First-principles data

At the rev-vdW-DF2 level, a sheet of hexagonal molybdenum ditelluride (thickness of 3 layers) shows a CBM effective mass of 0.53 m0.
According to GLLB-SC, a sheet of PtS₄Sn has a CBM effective mass of 0.54 m0.